[r²SCAN] bixbyite In2O3 [Ia-3], Si on In's site next to interstitial O, charge +1, C1 symmetry, local vibrational mode: the 3rd highest of 5 found about its light atoms, mainly a stretch of O-Si: angle of the motion from a ⟨110⟩ direction (for the defect's Si) = 10 degrees
[r²SCAN] cubic Y2O3 [Ia-3], Al on Y's site next to interstitial O, charge +2, C1 symmetry, local vibrational mode: the 2nd highest of 3: angle of the motion from a ⟨110⟩ direction (for the defect's O) = 4 degrees
[r²SCAN] zinc blende InP [F4̄3m, no. 216], defect pair of substitutional Be on the In site and substitutional Mg on the In site (Be_In–Mg_In), charge 0, Cs symmetry, local vibrational mode: the 11th highest of 11 found about its light atoms, in a phonon gap (remark: the defect has a further local mode, which wasn't calculated; further local modes may be missing): angle of the motion from a ⟨110⟩ direction (for the defect's Mg) = 3 degrees